At the r2SCAN+rVV10 level, monoclinic NaLu2TaO6 (P21, monoclinic) shows a calculated E_gap of 4.81 eV.
According to r²SCAN, tetragonal SrAu3Ge (P4/nmm, tetragonal) has a G of 23 GPa and a modulus of elasticity of 64 GPa.
At the r²SCAN level, LiVF3 (I4122) shows a magnetic moment of 0.00 μB per atom.
At the r2SCAN+rVV10 level, CsAuSe (Cmcm) shows a magnetic moment of 0.00 μB per atom.
At the r²SCAN level, tetragonal Ra2OsO5 (P4/mmm, tetragonal) shows a mean atomic volume of 18.0 Å3/atom.
At the r²SCAN level, PtAu7In2 (Amm2) (no spin) shows a bulk elastic modulus of 140 GPa.
At the GGA-PBE level, rhombohedral Rb3(CO3)F (R-3c, rhombohedral) shows a density ρ of 3.48 g/cm^3, an energy above the convex hull of competing phases of 9 meV/atom and an atomization energy per atom of 4.55 eV atom⁻¹.
According to r²SCAN, CaLaMn2Ge4 (I-4m2) has a largest local moment of 3.74 Bohr magnetons, a magnetic polarization J of 0.02 T, a magnitude of the spin polarization at the Fermi level of 41 % and a FM stabilisation energy against the most favourable competing order of -136.1 meV per magnetic atom.